Simulation summary

Q: What does PET-MAD-S 1.6 (machine-learned potential) give for LaCdMg₃Sr₃ (space group No. 107)?
A: The B0 is 24 GPa.

Q: What does DFT (PBEsol) give for Cs2Ca2AsSb (space group P4mm)?
A: The B0 is 20 GPa.

Task: estimate the DFT (r2SCAN) result for ZnInLaSe₃ (space group No. 11).
Answer: B0 23 GPa

Q: What does rev-vdW-DF2 give for Br2ICl (space group C2/m)?
A: The B0 is 12 GPa.

Q: What does DFT (PBEsol) give for CdMg₂CaTe₃Se (space group No. 71)?
A: The B0 is 51 GPa.

Q: What does rev-vdW-DF2 give for MnPtSe2S2 (space group P2/m) (remark: not the ground state)?
A: The B0 is 50 GPa.

Task: estimate the DFT (PBEsol) result for SnAu₂SbBi₂ (space group No. 8).
Answer: B0 72 GPa

Q: What does DFT (PBEsol) give for Co₂RhSc₃Ge₃ (space group No. 38)?
A: The B0 is 149 GPa.